Computed values

Q: What does r²SCAN give for the Ag$_{4}$Al$_{5}$(100) surface [I4/mmm] (4.3 Å film)?
A: The mean distance to the nearest neighbour is 2.721 Å, the distance between the film's outermost nuclei is 2.802 Å and the shortest distance between two atoms is 2.704 Å.

Q: What does MACE-MPA-0 (machine-learned potential) give for a neutral Sn vacancy in Ba4Sn2Bi5 [P-1] (33-atom cell, from the pure elements)?
A: The defect formation energy is 0.53 eV.

Task: estimate the TM result for a W$_{\mathrm{V}}$ center in VSe [Cmcm] (1 in 16).
Answer: net spin moment of the cell 0.999 μB and largest spin moment on one atom 2.336 μB

Q: What does r²SCAN give for the (001) surface of Ti5C4O [Immm] (15.2 Å film)?
A: The work function is 3.50 eV.

Q: What does r²SCAN give for a neutral As vacancy (site 1 of 2) in K2As3 [Fmmm] (30-atom cell)?
A: The net spin moment of the cell is 1 μB and the largest spin moment on one atom is 0.156 μB.

Task: estimate the r2SCAN+D3(BJ)-ATM result for a V$_{\mathrm{La}}^{0}$ center (site 1 of 4) in La$_{4}$Y$_{2}$O$_{9}$ [Cm] (30-atom cell, from the pure elements).
Answer: defect formation energy 13.52 eV

Task: estimate the GGA-PBEsol result for Ti$_{2}$Mo$_{2}$AlC$_{3}$ [P3m1].
Answer: density of states within about 0.4 eV of the Fermi level 0.400 states/eV per atom

Q: What does r2SCAN+rVV10 give for a 2D sheet of Sn$_{2}$S$_{3}$ [P2$_{1}$/m] (2 layers)?
A: The mean distance to the nearest neighbour is 2.581 Å, the height between the outermost atoms is 9.836 Å and the mean spacing of the layers is 6.169 Å.

Task: estimate the GGA-PBEsol result for the MoGe$_{2}$O$_{6}$(001) surface [C2/c] (7.9 Å film).
Answer: calculated band gap 0.00 eV

Task: estimate the LDA result for the TaWMo$_{2}$(100) surface [Immm] (11.1 Å film).
Answer: work function 4.41 eV

Task: estimate the HSEsol result for a Se$_{\mathrm{Te}}^{0}$ center (site 1 of 3) in ordered Mg$_{0.25}$Cd$_{0.75}$Se$_{0.25}$Te$_{0.75}$ [R3m] (32-atom cell).
Answer: calculated widest gap near the Fermi level 1.403 eV and calculated gap between filled and empty levels 1.403 eV

Task: estimate the HSE06 result for a Si$_{\mathrm{Al}}$ center (site 2 of 3) in Al$_{2}$S$_{3}$ [R$\bar{3}$] (1 in 16).
Answer: lattice constant a 5.988 Å, lattice constant c 17.02 Å, mean distance from the doped site to its 6 nearest neighbours 2.400 Å and change in volume per atom 0.140 %

Task: estimate the HSE06+BSE result for LaBiO$_{4}$ [C2/c] (remark: doubtful).
Answer: binding energy of the lowest direct exciton 0.416 eV

Task: estimate the GGA-PBEsol result for a neutral Ca vacancy (site 2 of 2) in CaPtAs [P-6m2] (36-atom cell) (remark: doubtful).
Answer: density of states within about 0.4 eV of the Fermi level 0.482 states/eV per atom

Q: What does HSE06 give for Zr$_{8}$Au [I4/mmm]?
A: The calculated band gap is 0.00 eV.

Q: What does GGA-PBEsol give for Ag$_{2}$In$_{5}$Sn [Cm]?
A: The lowest optical phonon at the zone centre (negative if imaginary) is 14.26 cm⁻¹.

Task: estimate the r²SCAN result for a Ru$_{\mathrm{Fe}}$ center (site 1 of 2) in Fe$_{6}$AlGe [P$\bar{6}$m2] (1 in 18).
Answer: lattice constant a 5.205 Å, lattice constant c 4.241 Å, mean distance from the doped site to its 12 nearest neighbours 2.614 Å and change in volume per atom 0.846 %

Task: estimate the mBJ result for an Al$_{\mathrm{Si}}$ center (next to 4 Si) in GeSi$_{2}$ [Pmna] (1 in 16) (remark: doubtful: the k-points may have missed a band edge, or a crossing of bands).
Answer: calculated widest gap near the Fermi level 1.018 eV

Q: What does HSE06 give for Ga$_{7}$CoN$_{8}$ [Fmmm] (close pair)?
A: The calculated widest gap near the Fermi level is 2.116 eV and the calculated gap between filled and empty levels is 2.116 eV.

Task: estimate the LDA result for a Hg$_{\mathrm{Na}}$ center in ordered CsNa$_{0.5}$Li$_{1.5}$As [Pm] (1 in 4) (remark: doubtful: it includes the strain energy of another functional's geometry).
Answer: substitution energy 0.50 eV

Q: What does GGA-PBEsol give for a Mo$_{\mathrm{Bi}}$ center in Pd$_{2}$BiTe$_{3}$ [P$\bar{3}$m1] (1 in 6)?
A: The density of states within about 0.4 eV of the Fermi level is 0.549 states/eV per atom.

Q: What does r2SCAN+D3(BJ) give for a 2D sheet of MgI$_{2}$ [R$\bar{3}$m] (2 layers)?
A: The ionization potential is 6.72 eV.

Q: What does SG4 give for Hf$_{3}$Ta$_{2}$S$_{2}$Se$_{8}$ [Cm]?
A: The calculated band gap is 0.00 eV.

Q: What does r2SCAN+rVV10 give for the WVO$_{4}$(010) surface [Pmn2$_{1}$] (9.4 Å film) (remark: doubtful: the k-mesh, or the interpolation on it, may be too coarse)?
A: The net moment is 0.25 μB per atom.